Simulation summary

- Ni1 Ta1 [P4/nmm, no. 129], -0.75% (001) biaxial strain: r2SCAN+SOC volume 14.1 Å³/atom
- Na2 S2 Se2 Sn1 Zn1 [C2, no. 5]: AM05+U (remark: doubtful: it includes the strain energy of another functional's geometry) energy of mixing from Na2ZnSnS4 and Na2ZnSnSe4 in the I-42m structure 2.466 meV/atom